DFT results

formula & symmetry & theory & magnetic moment [μB per atom] \\
\hline
ZrIr3B & Pm-3m & DFT (PBE) & 0.0 \\